Computed values

At the r²SCAN+rVV10 level, PhSH adsorbed on bare TiN(100) (molecular adsorption, coverage 0.86 nm⁻²) shows a shortest bond from adsorbate S to surface Ti of 2.71 Å.